Calculated properties

DFT-PBE gives In3GaSb4 (010) (Cm) (4.6 Å film) an average nearest-neighbor distance ⟨d_NN⟩ of 2.748 Å, a film thickness t from the outermost nuclear positions of 3.246 Å and a shortest interatomic distance of 2.645 Å.